First-principles data

- rhombohedral C7 Hf2 Zr5 (R-3m), neutral Hf vacancy (V_Hf), 42-atom cell, from the pure elements: mBEEF (remark: doubtful: it includes the strain energy of another functional's geometry) formation energy 9.66 eV
- trigonal Cl6 In1 Mg1 V1 (P312): r2SCAN+rVV10 magnetization M 0.22 μ_B/atom
- trigonal Co1 Fe2 Ni3(11-20) (P-3m1), 4.9 Å film: HSEsol (remark: doubtful: the cells may be in different spin or electronic states, so their differences needn't come from the stated change) density of states within about 0.2 eV of the Fermi energy 0.255 states/eV per atom, spin polarisation near the Fermi level 25.32 %, largest local spin magnetic moment μ_spin 3.342 μ_B
- monoclinic Ca1 Ga4 O7 (C2/c), P on the O site (P_O) (site 1 of 4), 1 in 14: DFT (r2SCAN) (remark: doubtful: the k-mesh, or the interpolation on it, may be too coarse) computed widest DOS gap near the Fermi level EF 0.383 eV